rev-vdW-DF2 gives one Pd atom filling a single Si vacancy 4.4 Å beneath the Co/Si-terminated (100) facet of CoSi a z(Pd) − z(top atoms of clean surface) of -4.36 Å, an off-center displacement of Pd of 0.06 Å, a distance from the palladium atom to its nearest cobalt neighbor of 2.51 Å, a distance from the palladium atom to its nearest silicon neighbor of 2.62 Å, a Bader charge on Pd of -0.47 e and a max. host atom displacement of 0.28 Å.
rev-vdW-DF2 predicts that Pd-substituted NiSi2(111) (Si-terminated, one Si → Pd, site depth 1.4 Å) has a z(Pd) − z(top atoms of clean surface) of -1.56 Å, an off-center displacement of Pd of 0.12 Å, a distance from the palladium atom to its nearest nickel neighbor of 2.51 Å, a distance from the palladium atom to its nearest silicon neighbor of 2.52 Å, a Bader charge on Pd of -0.55 e and a max. host atom displacement of 0.27 Å.